First-principles data

OH on Si-terminated CoSi2(111) with 16.1 preadsorbed Si atoms per nm², 1.12 nm² cell
functional: r2SCAN+rVV10//rev-vdW-DF2
remark: the same calculation in rev-vdW-DF2 missed its lab check on clean surfaces
E_f (vs. H2O(g), H2(g)): -1.22 eV
change in adsorption energy relative to the clean surface (positive = weaker binding): -0.39 eV

the gas-phase dissociation Ir(MeCp)(C2H4)⁻ → Ir(C2H4) + MeCp⁻
functional: ωB97M-V//ωB97X-D3(BJ)
remark: not checked against measurements
reaction energy for dissociation at 0 K: 3.11 eV

gas-phase reaction GaMe2(NHEt) → GaMe2 + NHEt
functional: a collision-limit estimate on CCSD(T)//PBE0-D3(BJ)
remark: not checked against measurements
upper bound on log10(k∞/s⁻¹) at 200 °C: -21.9
upper bound on log10(k∞/s⁻¹) at 300 °C: -14.7
upper bound on log10(k∞/s⁻¹) at 400 °C: -9.7

amorphous WO3 with an OH density of 4.1 nm⁻², as a model of native W oxide, reaction Ru(cymene)(chd) → Ru(cymene)* + chd (Ru(cymene)(chd) = (1,3-cyclohexadiene)(p-cymene)ruthenium), 1.46 nm² cell, gas at 10 Pa
functional: transition-state theory on r2SCAN+rVV10
remark: this method missed its lab check on sticking probabilities; a lower path may exist; an upper limit; from a constrained structure, not a true saddle; one patch of a glass that a learned potential made; with estimated vibrations
log10 of the reactive sticking probability at 250 °C: -12.8

reduced-density amorphous InGaZnO4 (ρ = 5.24 g cm⁻³), Ga atom (bonded to 5 O; 3.05 Å from the defect) at interstitial H (charge -1; as a hydroxyl; nearest metals Ga at 2.4 Å, Zn at 2.8 Å, In at 2.9 Å, Ga at 3.0 Å and Ga at 3.2 Å)
functional: DFT-r2SCAN
remark: such values missed their lab check; a learned potential made the glass; it may ionize in a larger cell; metals trap two of the electrons, and in HSE06 such forms are almost never as stable as charge +1; includes a lasting rearrangement of the glass; the sign means little, as η is near 1
⁷¹Ga NMR quadrupolar coupling parameter C_Q: -15.2 MHz
quadrupolar asymmetry: 1

gas-phase reaction TeMe(tBu) → TeMe + tBu
functional: CCSD(T)//PBE0-D3(BJ)
remark: spin-orbit coupling is treated only roughly
ΔH_diss(298 K) of the bond: 206.9 kJ mol⁻¹

the aqueous conversion of [Ba(C3H2O4)(H2O)6] (distorted dodecahedral, singlet, ligand bound by 2 carboxyl O) to [Ba(C3H2O4)(H2O)6] (capped square antiprismatic, singlet, ligand bound by 3 carboxyl O), ligand, in any protonation state: malonate
functional: LC-ωPBE-D3(BJ)/SMD//B3LYP-D4 with no outer waters
remark: not checked against measurements
standard Gibbs energy change (ΔG°, 25 °C): 10.5 kJ mol⁻¹

surface reaction Ta(NH3)F5(ads) → Ta(NH2)(HF)F4(ads) on N-terminated ε-TaN(10-11)
functional: harmonic transition-state theory on optB88-vdW//rev-vdW-DF2
remark: the same calculation in rev-vdW-DF2 missed its lab check on barriers; the barrier may be far too high, as the path may not begin at the reactant's lowest pose; only an estimate, as no saddle converged
base-10 logarithm of the forward reaction rate constant in s⁻¹ at 200 °C: -13.1
base-10 logarithm of the forward reaction rate constant in s⁻¹ at 300 °C: -8.5
base-10 logarithm of the forward reaction rate constant in s⁻¹ at 400 °C: -5.2
log10 of the reverse rate constant in s⁻¹ at 300 °C: 1.3

bare Cu(111), reaction EtOH → OEt* + H* (by O-H scission; EtOH = ethanol), 0.88 nm² cell
functional: r2SCAN+rVV10
d_TS(O–H) of the bond cleaved in the reaction: 1.39 angstrom
lower limit on the imaginary-mode wavenumber at the TS: 1316 1/cm
ZPE correction to the transition-state energy, relative to the separated reactants: -0.20 eV

Ag adatom on a free-standing 1T-SnS2 monolayer containing a single top-layer S vacancy
functional: HSE06+rVV10 on r2SCAN+rVV10 geometries
remark: not checked against measurements
activation energy for passing through the sheet from above, starting from the landing site: 1.29 eV
permeation barrier through the sheet from the lower side, relative to the adsorption site where the atom lands: 1.36 eV

ε-Au3In, with the a axis shorter than b
functional: RPBE
remark: not checked against measurements
ballistic-limit conductance per cross-sectional area, current crossing the (001) plane: 0.686 ×10¹⁵ S/m²
ballistic-limit conductance per cross-sectional area, current crossing the (100) plane: 0.823 ×10¹⁵ S/m²
ballistic-limit conductance per cross-sectional area, current crossing the (010) plane: 0.790 ×10¹⁵ S/m²
ballistic-limit conductance per cross-sectional area, current crossing the (110) plane: 0.835 ×10¹⁵ S/m²
ballistic-limit conductance per cross-sectional area, current crossing the (101) plane: 0.783 ×10¹⁵ S/m²
ballistic-limit conductance per cross-sectional area, current crossing the (011) plane: 0.741 ×10¹⁵ S/m²

a-In–Ga–Zn–O with cation ratio In:Ga:Zn = 10:1:1, O atom (bonded to 2 In and 1 Ga; 2.65 Å from the defect) at interstitial H (charge +1; as a hydroxyl; nearest metals In at 2.5 Å, In at 2.6 Å, Zn at 2.8 Å, In at 3.1 Å and Ga at 3.3 Å)
functional: DFT-r2SCAN
remark: not checked against measurements; a learned potential made the glass; without the cell's charged background, about 0.2 eV higher per unit of positive charge; with the core hole its sign may differ
initial-state contribution to the O 1s binding energy shift from the average over O atoms in the defect-free film: 0.30 eV
defect-induced initial-state shift in the O 1s binding energy of the same atom: 0.06 eV